An O atom (bonded to 2 In and 1 Ga; 2.93 Å from the defect) at an O vacancy holding one H (charge -1; as H on metal; the missing O was bonded to 3 In and 1 Zn; nearest metals Zn at 1.6 Å, In at 2.0 Å, In at 2.3 Å, In at 2.5 Å and Ga at 3.6 Å) in InGaZnO4 with an amorphous structure was studied in r2SCAN (remark: such values missed their lab check; a learned potential made the glass; metals trap two of the electrons, and in HSE06 such forms are almost never as stable as charge +1), where its oxygen-17 quadrupolar coupling C_Q equals 4.40 MHz and its ηQ equals 0.30.